Within B2GP-PLYP-D3(BJ)//ωB97X-D3(BJ), dissociative ionization of gas-phase SiH2(NH2) by electron impact to give SiH(NH2)⁺ + H + 2e⁻ (remark: not checked against measurements) is found to have a 0 K thermochemical limit for the reaction of 10.51 eV.

dissociative ionization of gaseous InFBr into InF + Br⁺ + 2 e⁻ by electron impact was studied in PBE0-D3(BJ)//ωB97X-D3(BJ) (remark: not checked against measurements), where its 0 K thermochemical limit for the reaction equals 13.12 eV.